Formula, Symmetry, Case, Theory, Result
Ca6Pt2Au, P-31m, -, PET-MAD-S 1.6 (machine-learned potential), volume 32.7 Å³/atom
Ti3In, -, "(001) slab, about 10 Å thick ({10-10} on the underlying hexagonal axes), with Ga for the outermost In", DFT-HSE06, calculated band gap 0.00 eV
SnGe4Si9, R3m, "neutral vacancy on the Ge sublattice (VGe) (next to 1 Si and 3 Sn), 42-atom cell, from the pure elements", DFT-r2SCAN, formation energy 0.75 eV
Ba4InO, I41/a, -, TM, density of states within about 0.4 eV of the Fermi level 1.051 states/eV per atom
InAl4Sb5, Imm2, -, MGGAC, hole mass (harmonic mean over directions) 0.284 m_e; median energy of the optical transitions 4.387 eV
Pt7Ag5, C2/m, -, DFT-PBEsol, formation energy -0.02 eV/atom
PtAs, P-3m1, "neutral vacancy on the As sublattice (VAs), 36-atom cell", N12, density of states within about 0.4 eV of the Fermi level 0.430 states/eV per atom
Y2ZnAl3, Fmmm, "neutral Y vacancy (next to 8 Al, 2 Y and 4 Zn), 36-atom cell, from the pure elements", MACE-MPA-0 (machine-learned potential), formation energy 2.85 eV